{"formula": "amorphous SiO2 with 4.1 OH per nm²", "case": "reaction O-H* + MoO2Cl2 → O-MoO2Cl* + HCl at a full inhibitor layer of pivalic acid (bound by tBuCOOH + OH* → C5H9O2* + H2O; 2.8 per nm²), less one molecule per cell,, 1.45 nm² cell, gas at 10 Pa", "xc": "transition-state theory on r2SCAN+rVV10", "remark": "not checked against measurements; one patch of a glass that a learned potential made; the slab has a lower form; with estimated vibrations", "log10 of the net rate per site in s⁻¹, ignoring competing reactions (250 °C)": -1.0, "log10 of the net rate per site in s⁻¹, ignoring competing reactions (400 °C)": -1.1, "log10 of the net rate per site in s⁻¹, ignoring competing reactions (550 °C)": -1.0}
{"formula": "a-Si3N4 with an areal density of 4.3 per nm² for NH2 and 4.3 per nm² for NH", "case": "reaction [C2H3O2]* + RuCpEt(CO)2 → [C2H3O2]Ru(C5H5)Et(CO)* + CO (RuCpEt(CO)2 = dicarbonyl(cyclopentadienyl)(ethyl)ruthenium) at a full inhibitor layer of acetic acid (bound by AcOH + NH2* → C2H3O2* + NH3; 4.3 per nm²), 1.16 nm² supercell, gas pressure 10 Pa", "xc": "transition-state theory on HSE06-D3(BJ)//r2SCAN+rVV10", "remark": "not checked against measurements; from a constrained structure, not a true saddle; its edge-sharing tetrahedra may be unusually reactive; one patch of a glass that a learned potential made; the separated products may be too high; the slab has a lower form; with estimated vibrations", "log10 of the net rate per site in s⁻¹, ignoring competing reactions (150 °C)": -22.5, "log10 of the net rate per site in s⁻¹, ignoring competing reactions (250 °C)": -18.9, "log10 of the net rate per site in s⁻¹, ignoring competing reactions (350 °C)": -16.5}
{"formula": "amorphous HfO2 with 6.7 OH per nm²", "case": "reaction [C4H9S]* + HfCp2Cl2 → Cl* + [C4H9S]Hf(C5H5)2Cl (HfCp2Cl2 = dichlorobis(cyclopentadienyl)hafnium) at a full inhibitor layer of butanethiol (bound by BuSH + OH* → C4H9S* + H2O; 3.3 per nm²), 1.19 nm² cell, gas at 10 Pa", "xc": "transition-state theory on optB88-vdW//r2SCAN+rVV10", "remark": "not checked against measurements; an unconfirmed saddle; one patch of a glass that a learned potential made; the separated products may be too high; with estimated vibrations", "log10 of the net rate per site in s⁻¹, ignoring competing reactions (150 °C)": -3.9, "log10 of the net rate per site in s⁻¹, ignoring competing reactions (250 °C)": -2.6, "log10 of the net rate per site in s⁻¹, ignoring competing reactions (350 °C)": -2.4}
{"formula": "amorphous Al2O3 with 7.2 OH per nm²", "case": "reaction O-H* + AlMe3 → O-AlMe2* + CH4 (AlMe3 = trimethylaluminium) at a full inhibitor layer of (dimethylamino)trimethylsilane (bound by SiMe3(NMe2) + H* → SiC3H9* + C2H7N; 2.7 per nm²), less one molecule per cell,, 1.11 nm² cell, gas at 10 Pa", "xc": "transition-state theory on HSE06-D3(BJ)//r2SCAN+rVV10", "remark": "not checked against measurements; one patch of a glass that a learned potential made; the slab has a lower form; with estimated vibrations", "log10 of the net rate per site in s⁻¹, ignoring competing reactions (150 °C)": 4.5, "log10 of the net rate per site in s⁻¹, ignoring competing reactions (250 °C)": 4.4, "log10 of the net rate per site in s⁻¹, ignoring competing reactions (350 °C)": 4.4}
{"formula": "clean Ru(0001)", "case": "reaction MoO2Cl2 → MoOCl2* + O* at a full inhibitor layer of acetic acid (bound by AcOH → C2H3O2* + ½ H2; 7.6 per nm²), 1.57 nm² supercell, gas pressure 10 Pa", "xc": "transition-state theory on rev-vdW-DF2//r2SCAN+rVV10", "remark": "not checked against measurements; the adsorbed precursor is ionized, so this holds only at about one per cell; the inhibitors move aside, over an unknown barrier; the product can fall back, so it assumes a further step that takes 1 s; with estimated vibrations", "log10 of the net rate per site in s⁻¹, ignoring competing reactions (250 °C)": -29.4, "log10 of the net rate per site in s⁻¹, ignoring competing reactions (400 °C)": -25.9, "log10 of the net rate per site in s⁻¹, ignoring competing reactions (550 °C)": -23.6}
{"formula": "clean TiN(100)", "case": "reaction MoCl5 → MoCl4* + Cl* at a full inhibitor layer of butanal (bound by butanal → C4H7O* + ½ H2; 5.6 per nm²), less one molecule per cell,, 1.78 nm² supercell, gas pressure 10 Pa", "xc": "transition-state theory on r2SCAN+rVV10", "remark": "not checked against measurements; a product has no bond to the surface, and might desorb; from a constrained structure, not a true saddle; its electronic state is in doubt; the adsorbed precursor is ionized, so this holds only at about one per cell; the product can fall back, so it assumes a further step that takes 1 s; with estimated vibrations", "log10 of the net rate per site in s⁻¹, ignoring competing reactions (250 °C)": 2.5, "log10 of the net rate per site in s⁻¹, ignoring competing reactions (400 °C)": 1.1, "log10 of the net rate per site in s⁻¹, ignoring competing reactions (550 °C)": -1.7}
{"formula": "bare W(110)", "case": "reaction HfCl4 → HfCl3* + Cl* at a full inhibitor layer of N,N-dimethylaniline (bound by PhNMe2 → C8H10N* + ½ H2; 2.0 per nm²), less one molecule per cell,, 1.48 nm² cell, gas at 10 Pa", "xc": "transition-state theory on r2SCAN+rVV10", "remark": "not checked against measurements; from a constrained structure, not a true saddle; the product can fall back, so it assumes a further step that takes 1 s; with estimated vibrations", "log10 of the net rate per site in s⁻¹, ignoring competing reactions (150 °C)": -3.1, "log10 of the net rate per site in s⁻¹, ignoring competing reactions (250 °C)": -2.4, "log10 of the net rate per site in s⁻¹, ignoring competing reactions (350 °C)": -1.9}
{"formula": "Mo(110) + (2×1)-O(3-fold hollow) at θ = 1/2", "case": "reaction HfCl4 → HfCl3* + Cl*, 1.12 nm² supercell, gas pressure 10 Pa", "xc": "transition-state theory on rev-vdW-DF2//r2SCAN+rVV10", "remark": "this method missed its lab check on sticking probabilities; an upper limit; no saddle was found", "log10 of the net rate per site in s⁻¹, ignoring competing reactions (150 °C)": 4.2, "log10 of the net rate per site in s⁻¹, ignoring competing reactions (250 °C)": 4.1, "log10 of the net rate per site in s⁻¹, ignoring competing reactions (350 °C)": 4.0, "log10 of the net rate per site in s⁻¹, ignoring competing reactions (450 °C)": 2.2}